Calculated properties

low-cristobalite SiO<sub>2</sub>(101) (single-silanol coverage: 4.9 nm⁻²), loss peak (mostly the O-H stretch of weakly hydrogen-bonded OH bonded to Si) in the infrared difference spectrum (after less before, reacting groups only, field normal to the surface, 20 cm-1 line width) of the step O-H* + HfCp(NMe2)3 → O-Hf(NMe2)3* + CpH, computational cell 1.6 nm² in area / r²SCAN+rVV10 (remark: such values missed their lab check in r2SCAN+rVV10; the product may have lower forms) / harmonic normal-mode frequency: 3696 1/cm
wurtzite gallium mononitride, B-N pair (B<sub>Ga</sub>–N<sub>i</sub>), charge +3, Cs symmetry, local vibrational mode: the 3rd highest of 13 / r²SCAN / mode frequency (harmonic): 1144 1/cm / harmonic vibrational frequency with the defect's ¹⁴N replaced by ¹⁵N: 1120 1/cm